DFT results

With r2SCAN+D4, we obtain for Al4SbSiTe3 in C2/m a bulk modulus of 28 GPa.
With PBEsol, we obtain for WV in Pm-3m a bulk modulus of 264 GPa.
Calculations on PdSe (palladium monoselenide) in P4_2/mmc with r2SCAN yield a bulk modulus of 90 GPa.
Calculations on Pa4PmNd3O16 in P-4m2 with r2SCAN yield a bulk modulus of 204 GPa.
With r2SCAN, we obtain for Au5Ag5Pd2 in C2/m a bulk modulus of 136 GPa.
With r2SCAN, we obtain for Na3Sc7Zr3S15 in Cm a bulk modulus of 52 GPa.
With r2SCAN+rVV10, we obtain for HfAgYTe4 in P2/m a bulk modulus of 33 GPa.
Calculations on HfZnTe in P4/nmm with r2SCAN+rVV10 yield a bulk modulus of 90 GPa.
With r2SCAN+U, we obtain for TaTiCrO6 in Pc a bulk modulus of 217 GPa.
With r2SCAN, we obtain for Y2WO6 (yttrium oxytungstate) in P4_2/mnm a bulk modulus of 176 GPa.
With r2SCAN, we obtain for Mg5O4Te in P-421m a bulk modulus of 28 GPa.
Calculations on GaIrOsTi in F-43m with r2SCAN yield a bulk modulus of 263 GPa.
Calculations on V3S4 (trivanadium tetrasulfide) in C2/m with r2SCAN yield a bulk modulus of 84 GPa.
With r2SCAN+rVV10, we obtain for Y6ZrN6F2 in R-3m a bulk modulus of 145 GPa.
Calculations on Cu3Ge2Nb2O12 in Pn-3 with r2SCAN+U yield a bulk modulus of 237 GPa.
With r2SCAN+rVV10, we obtain for GaInSeS in R3m a bulk modulus of 31 GPa.
With r2SCAN, we obtain for MoTi4Si4 in P4_12_12 a bulk modulus of 170 GPa.
With r2SCAN+rVV10, we obtain for SnSbSe2S2 in P-3m1 a bulk modulus of 33 GPa.
Calculations on Ge5O12H4 in P-1 with r2SCAN+rVV10 yield a bulk modulus of 175 GPa.
With r2SCAN, we obtain for ZnNb3 in P4/nmm a bulk modulus of 152 GPa.
With r2SCAN, we obtain for RuNiAc in Imma a bulk modulus of 116 GPa.
Calculations on V3O10As in P-4m2 with r2SCAN+rVV10 yield a bulk modulus of 68 GPa.
With r2SCAN, we obtain for Bi4CoMn4Na in C2/m a bulk modulus of 41 GPa.
Calculations on Ho2BaTe4 in Pnma with r2SCAN+rVV10 yield a bulk modulus of 45 GPa.
Calculations on GaSc3As4 in P-43m with r2SCAN yield a bulk modulus of 62 GPa.
With r2SCAN, we obtain for BiY2TlO7 in P-1 a bulk modulus of 147 GPa.
With r2SCAN+rVV10, we obtain for BeRb2SiTe2Se2 in Cc a bulk modulus of 24 GPa.
With r2SCAN, we obtain for Ba7Si21N32 in Pm a bulk modulus of 173 GPa.
Calculations on In9Se8 in P-6m2 with r2SCAN+rVV10 yield a bulk modulus of 17 GPa.
With r2SCAN, we obtain for HfNaS2 in P6_3/mmc a bulk modulus of 67 GPa.
With r2SCAN, we obtain for In2Ca9O12 in P-1 a bulk modulus of 112 GPa.
Calculations on Ga7BN8 in Cm with r2SCAN yield a bulk modulus of 209 GPa.